Simulation summary

Calculations on monoclinic Ni2ReCa2 (C2/m) with PET-OMat-S (machine-learned potential) yield a formation energy of 0.10 eV atom⁻¹.
With SevenNet-0 (machine-learned potential), we obtain for AlB2-type Zn2Sc a Hill shear modulus of 24.84 GPa, a Young's modulus (Voigt–Reuss–Hill average) of 67.81 GPa, an ω_max(Γ) of the simulation cell of 202.5 cm^-1, a polycrystalline Poisson's ratio ν (Hill average) of 0.365, a longitudinal sound velocity vl (polycrystalline) of 4.595 km s⁻¹ and a transverse elastic wave velocity in the polycrystal of 2.119 km s⁻¹.
With mBJ, we obtain for orthorhombic MgP2 (Pna2_1) a computed VBM–CBM gap of 2.10 eV.
With hybrid DFT (HSE06), we obtain for rhombohedral AuK5Sb2 (R-3m) a formation energy of -0.53 eV atom⁻¹.
With LAK, we obtain for monoclinic Sn3GaC3N (Pm) (remark: doubtful: it includes the strain energy of another functional's geometry) a formation energy of 0.49 eV atom⁻¹.
With hybrid DFT (HSE06), we obtain for monoclinic Mo3TeS2Se3 (Cm) (remark: doubtful: it includes the strain energy of another functional's geometry) a mixing energy relative to MoSSe and MoTeSe in the Cm structure of 1.28 meV/atom.
With MS2, we obtain for rhombohedral Y2GeBr2 (R-3m) (remark: doubtful: it includes the strain energy of another functional's geometry) a formation energy of -1.61 eV atom⁻¹.
Calculations on Al2GeSe (I-42d) (+3% biaxial strain in the (001) plane) with EV93 yield a computed smallest valence-to-conduction band gap at the same k-point of 1.560 eV.
Calculations on monoclinic Ga2InTe2 (Cm) with hybrid DFT (HSE06) yield a mean atomic volume of 27.0 Å^3/atom.
Calculations on Sc6Pd3Li2Ag (Immm) with SevenNet-0 (machine-learned potential) yield a bulk modulus B0 of 71 GPa.
With DFT (PBEsol), we obtain for monoclinic RbAsF4 (C2) a static dielectric constant κ of 6.8.
With PET-OMAD-S (machine-learned potential), we obtain for NaRbTe (F-43m) a bulk modulus B0 of 15 GPa.